We ran HSE on an O atom occupying a F lattice site (4-fold site) in rhombohedral AgScNa2F6 [R3] (1 of 24 replaced) and found that its calculated widest band gap in the vicinity of the Fermi level is 2.570 eV, its calculated HOMO-LUMO energy gap ΔE_HL is 2.570 eV, its total spin magnetic moment of the cell is 1 μB and its largest local spin magnetic moment μ_spin is 0.644 μB.
We ran r2SCANh on a neutral O vacancy (site 3 of 4) in monoclinic Al2Si2O7 [P2_1/c] (44 atoms per supercell) and found that its calculated widest band gap in the vicinity of the Fermi level is 6.158 eV and its calculated HOMO-LUMO energy gap ΔE_HL is 6.158 eV.
When a Cr atom occupying a Si lattice site in monoclinic Si2CN4 [Pc] (1 of 8 replaced) is calculated with HSE, the calculated widest band gap in the vicinity of the Fermi level is 3.134 eV, the calculated HOMO-LUMO energy gap ΔE_HL is 3.134 eV and the total spin magnetic moment of the cell is 2 μB.
When LaY2AlO6 [Pmn21] is calculated with AM05, the calculated widest band gap in the vicinity of the Fermi level is 3.655 eV and the calculated HOMO-LUMO energy gap ΔE_HL is 3.655 eV.